formula; symmetry; system; method; result; measured
ordered Cd0.375Zn0.625S0.5Se0.5; P3m1; under 4 GPa pressure; Stillinger-Weber (force field); average volume per atom 21.9 Å^3/atom; -
titanium dioxide; Pnma; -; PBEsol; "lattice parameter a 5.889 Å; unit-cell parameter b 3.719 Å; unit-cell parameter c 9.021 Å; calculated density 2.685 g/cm^3; average nearest-neighbor distance ⟨d_NN⟩ 1.824 Å"; TiO2 (phase not stated): density 4.26 g/cm³ (theoretical density)